First-principles data

Co impurity at the Σ9 (221)[11̄0] symmetric tilt grain boundary in face-centered cubic Rh, substituting on the most open Rh site, one solute atom per 0.87 nm²; r2SCAN meta-GGA (remark: this method missed its lab check); E_seg vs. substitutional solute in bulk Rh (E_seg < 0: segregation favored): -0.05 eV